1. Nb2SrNaO6F (space group No. 119): r²SCAN ΔE_f -3.09 eV atom⁻¹
2. La4Ge2N (space group No. 64): r²SCAN ΔE_f -1.04 eV atom⁻¹
3. Ba10YBi9O30 (barium yttrium bismuth oxide) (space group No. 2): r²SCAN ΔE_f -2.13 eV atom⁻¹
4. PuBr3Cl (space group No. 74): r2SCAN+rVV10 ΔE_f -1.68 eV atom⁻¹
5. Ca4Ag2AuZn intermetallic (space group No. 166): r²SCAN ΔE_f -0.40 eV atom⁻¹
6. HgAlTe2 (mercury aluminum telluride) (space group No. 140): r2SCAN+rVV10 ΔE_f -0.31 eV atom⁻¹
7. BaInGa intermetallic (space group No. 187): r²SCAN ΔE_f -0.57 eV atom⁻¹
8. SrMg6Ge2 (strontium magnesium germanide) (space group No. 123): r²SCAN ΔE_f -0.28 eV atom⁻¹
9. C11H15N5OS2 (space group No. 2): r2SCAN+rVV10 ΔE_f -0.06 eV atom⁻¹
10. ZrRhIrCu (space group Pmmm): r²SCAN ΔE_f -0.62 eV atom⁻¹
11. Cu2Zn3(SO4)2(OH)6·4H2O (space group No. 2): r²SCAN ΔE_f -1.22 eV atom⁻¹
12. spinel MgYb2Se4: r2SCAN+rVV10 ΔE_f -1.73 eV atom⁻¹
13. Sn3Bi2 intermetallic (space group No. 71): r2SCAN+rVV10 ΔE_f 0.14 eV atom⁻¹
14. Mo3RhN (molybdenum rhodium nitride) (space group No. 221): r²SCAN ΔE_f -0.17 eV atom⁻¹
15. PdCuZn2 intermetallic (space group No. 59): r²SCAN ΔE_f -0.33 eV atom⁻¹
16. Ta5Ir4Au (space group P4/mmm): r²SCAN ΔE_f -0.53 eV atom⁻¹